DFT results

amorphous HfO2 with 6.7 OH per nm², (cyclopentadienyl)tris(dimethylamido)hafnium adsorbed on a full inhibitor layer of 1,2,4-triazole (bound by triazole + OH* → C2H2N3* + H2O; 4.2 per nm²), less one molecule per cell,, 1.19 nm² cell; transition-state theory on rev-vdW-DF2//r2SCAN+rVV10 (remark: not checked against measurements; one patch of a glass that a learned potential made; with estimated vibrations); Arrhenius activation energy for molecular desorption (250 °C) 0.76 eV; log10 of the molecular desorption rate constant in s⁻¹ at 150 °C 10.1; log10 of the molecular desorption rate constant in s⁻¹ at 250 °C 11.8; log10 of the molecular desorption rate constant in s⁻¹ at 350 °C 13.0